First-principles data

We ran HSEsol on B19 MoPt and found that its calculated band gap is 0.00 eV.

When Ag2 Ba1 Ca1 F2 S2 [P4mm] is calculated with DD-r2SCANH, the calculated band gap is 2.82 eV.

When the In2 Ti1 (100) surface [Cmmm] (8.5 Å film) is calculated with DFT (r2SCAN), the surface energy is 1.01 J/m².

We ran SG4 on palladium replacing tin (Pd$_{\mathrm{Sn}}$) in chalcopyrite ZnSnP$_{2}$ (1 in 8) (remark: doubtful) and found that its substitution energy is 1.20 eV.

When an ultrathin sheet of In1 S3 Sb1 [C2/m] (1 layer) is calculated with HSE06+D3, the cleavage energy is 0.21 J/m².

When ordered Sc$_{0.5}$In$_{0.5}$N [Pmc2$_{1}$] is calculated with GAM, the static dielectric constant is 13.3.

When vanadium replacing titanium in Nb5 Ta2 Ti1 [I4/mmm] (1 in 4) is calculated with r2SCAN+SOC, the density of states within about 0.4 eV of the Fermi level is 1.446 states/eV per atom.

We ran DFT (r2SCAN) on the (10-10) surface of Sc3Zn4Si2 [P-62m] (16.7 Å film) and found that its surface energy is 1.59 J/m².

When HfTiSe3Te [Pm] is calculated with r2SCAN+D3(BJ), the formation energy is -1.28 eV per atom.

We ran DFT (r2SCAN) on a neutral La vacancy in Mg6La2Si3 [P31m] (66-atom cell) and found that its mean outward shift of the defect site's first shell of neighbours is -0.017 Å and its largest shift of a host atom is 0.299 Å.

When the Ba1 F6 Si1 (11-20) surface [R-3m] (3.6 Å film) is calculated with HSEsol+SOC, the calculated smallest direct gap is 8.564 eV.

We ran DFT (r2SCAN) on Na2 Se4 Ta1 V1 [P-6m2] and found that its calculated gap between filled and empty levels is 0.132 eV.

We ran r2SCAN+SOC on the C1 Hf2 Se1 (11-20) surface [R3m] (10.1 Å film) (remark: doubtful: it includes the strain energy of another functional's geometry) and found that its surface energy is 2.14 J/m².

We ran DFT (r2SCAN) on Al3 Ga2 Mg2 [C2/m] and found that its shortest distance between two atoms is 2.505 Å.

We ran v2-sregTM on an ultrathin sheet of Ag1 B1 Se2 [P-1] (2 layers) and found that its ionization potential is 5.59 eV.

When Ba1 Ca1 Ni2 Si2 [P4mm] is calculated with DFT (PBEsol), the density of states within about 0.4 eV of the Fermi level is 0.723 states/eV per atom.